| formula | space group | theory | remark | result |
|---|---|---|---|---|
| SrBe3O4 (strontium beryllium oxide) | P-62c | PBE | without LO-TO splitting | highest Γ-point phonon frequency 959 cm^-1 |
| W3MoO12 (tungsten molybdenum oxide) | Pmm2 | RPBE | doubtful: it includes the strain energy of another functional's geometry | ΔHf -1.98 eV atom⁻¹ |
| ZrSiGe2 | P3m1 | PET-OMat-S (machine-learned potential) | without LO-TO splitting | highest Γ-point phonon frequency 388 cm^-1 |
| HfWO4 (hafnium tungsten oxide) | P4/mmm | PBEsol | - | ΔHf -2.54 eV atom⁻¹ |